DFT results

compound & system & theory & remark & adsorption energy (H taken from gaseous ½ H2, negative if exothermic) [eV] \\
\hline
atomic H on the Si/Ti-terminated C54-TiSi2(131) surface & axes a < b < c, 1.4 H atoms/nm², most stable site & RPBE on rescaled rev-vdW-DF2 geometries & the same calculation in rev-vdW-DF2 missed its lab check on pure metals & -0.13 \\